DFT results

dissociation of adsorbed CH$_{3}$CH into adsorbed CH$_{3}$ and CH on the (101) surface of θ-CuAl$_{2}$, Al/Cu-terminated by harmonic transition-state theory on r2SCAN+rVV10//rev-vdW-DF2 (remark: the same calculation in rev-vdW-DF2 missed its lab check on barriers; the surface itself rearranges) → log10 k$_{fwd}$ (s⁻¹) at 200 °C -5.3, log10 k$_{fwd}$ (s⁻¹) at 300 °C -2.1, log10 k$_{fwd}$ (s⁻¹) at 400 °C 0.1, common logarithm of the rate constant of the back reaction in s⁻¹ per site, at 300 °C and unit coverages -2.8
initially clean Au(100) after adsorption of 11.9 S atoms per nm², removal of one surface atom as Au(g), surface unit cell of 1.34 nm² by RPBE//r2SCAN+rVV10 (remark: not checked against measurements; a rebuilt layer, which a real surface needn't reach; an upper bound) → energy of removal at the most favourable site found, using surface ligands where any are needed 3.20 eV
α-cristobalite SiO$_{2}$(101) surface with 4.9 single silanol groups per nm², Si atom (in C4H12NO3Si; bonded to 2 H and N, and to O of the surface) of the adsorbed product of the step O-SiH2(NEt2)* + O3 → O-SiH2(NEtCHMe-OOOH)* (earlier: SiH2(NEt2)2 binds at O-H and loses NEt2 as HNEt2), adsorbed at an areal density of 0.61/nm² by HSE06 ΔSCF on r2SCAN+rVV10 geometries (remark: its lab check passed, but had no case like this; the product may have lower forms) → E$_{B}$(Si 2p3/2) (adsorbate-free surface E$_{vac}$ = 0, calibrated to one experimental line) 107.28 eV, Si 2p3/2 chemical shift referenced to the substrate's own Si 2p3/2 line -1.41 eV
interstitial H near the interface of non-crystalline SiO$_{2}$ on β-Ga$_{2}$O$_{3}$($\bar{2}$01), 5.2 Å into the β-Ga2O3 from interface 1, bonded to 1 O at charge +1, bonded to 1 Ga at charge -1 by HISS (remark: one site in one model; shallow levels aren't counted; its depth differs with its charge) → favoured charge state q at E$_{F}$ = E$_{VBM}$ of β-Ga$_{2}$O$_{3}$ 1 e, stable charge state at E$_{F}$ = CBM of β-Ga$_{2}$O$_{3}$ -1 e
3C-SiC, silicon-on-carbon antisite defect, total spin moment of 1 μB in the +1 charge state and 0 μB in the 0 charge state by HISS → mass-weighted displacement ΔQ between charge states +1 and 0 0.77 amu^½ Å, largest shift in atomic position between the relaxed +1 and 0 charge states 0.06 angstrom
monoclinic HfO$_{2}$ (P2$_{1}$/c), defect pair of interstitial lithium and a nitrogen substitutional on oxygen, net charge 0, at the O lattice position having 4 Hf atoms 2.14 to 2.25 Å away by r²SCAN → Bader charge on a single Hf atom at 3.2 Å from the defect centre 2.61 e, Bader charge on a single O atom at 3.3 Å from the defect centre -1.35 e, Bader charge on a single Hf atom at 3.5 Å from the defect centre 2.62 e, partial charge q from Bader analysis of one O atom 3.5 Å away from the defect center, the lower in signed value of 2 types there -1.35 e, net Bader charge of one oxygen atom located 3.5 Å from the center of the defect, for the higher-valued of 2 kinds of site there -1.29 e, avg. Bader charge (2 O sites, 5.3 Å from defect center) -1.35 e
2H-MoSe$_{2}$ (P6$_{3}$/mmc), silver substitutional on molybdenum by DD-RSH-CAM → most positive thermodynamically stable charge state 1 e
non-crystalline In–Ga–Zn oxide with [In]:[Ga]:[Zn] = 2:3:1, Ga atom (bonded to 4 O; 2.32 Å from the defect) at interstitial H (charge -1; as a hydroxyl; nearest metals Ga at 2.3 Å, Zn at 2.5 Å, Zn at 2.8 Å, Ga at 2.9 Å and In at 2.9 Å) by r²SCAN (remark: not checked against measurements; a learned potential made the glass; it may ionize in a larger cell; metals trap two of the electrons, and in HSE06 such forms are almost never as stable as charge +1; without the cell's charged background, about 0.2 eV higher per unit of positive charge; with the core hole its sign may differ) → ΔE$_{B}$(Ga 1s, initial state) with respect to the pristine-film Ga average 0.13 eV, initial-state Ga 1s core-level shift (CLS) from the same atom's binding energy in the pristine structure -0.13 eV
sinoite (Si$_{2}$N$_{2}$O), nickel hopping between interstitial positions, path: the lowest for long-range travel along one line, charge 0 by r²SCAN (remark: not checked against measurements) → migration barrier E$_{m}$ 0.67 eV
splitting of surface-bound SiH$_{4}$ into adsorbed SiH$_{3}$ and one hydrogen adatom on the silicon-terminated (112) face of tetragonal MoSi$_{2}$ precovered with 4.8 chlorine atoms per square nanometer, 1.24 nm² surface supercell by optB88-vdW//rev-vdW-DF2 (remark: not checked against measurements; the surface itself rearranges; the layer rearranges into a higher form than its reference, and a lower one may exist) → reaction energy relative to isolated adsorbed species, without coadsorbate interactions -0.27 eV
hydroxylated β-Ga2O3(010), with 5.8 terminal OH and 5.8 bridging OH per nm², reaction O-SnMe(NMe2)2* + H2O → O-SnMe(NMe2)(OH)* + HNMe2 (co-reactant's ligand exchange; following O-H* + SnMe(NMe2)3 → O-SnMe(NMe2)2* + HNMe2; the grafted Sn is bonded to one O and one OH of the surface), 1.37 nm² cell by RPBE//r2SCAN+rVV10 (remark: not checked against measurements) → energy of adsorption before reaction, with negative values for bound states -0.02 eV, energy of reaction between isolated reactants and isolated products -1.44 eV, reaction energy at the most stable site found, from separated reactants to separated products -1.59 eV, energy change from separated reactants to products still adsorbed on the surface -0.21 eV
bare (0001)-oriented β-Si$_{3}$N$_{4}$ surface, Co atom (in C12H9Co2O6; bonded to 5 C and Co; one of 2 alike) of reacted dicobalt hexacarbonyl tert-butylacetylene (split into C12H9Co2O6 (on N and Si) and H (on N)), adsorbed at an areal density of 0.67/nm² by r2SCAN ΔSCF on r2SCAN+rVV10 geometries (remark: its lab check passed, but had no case like this; the surface is metastable, as it has a lower form; its calibration, in a metal, may not carry over; other products may be lower; less sure for a transition metal in a compound) → E$_{B}$(Co 2p3/2) (adsorbate-free surface E$_{vac}$ = 0, calibrated to one experimental line) 785.94 eV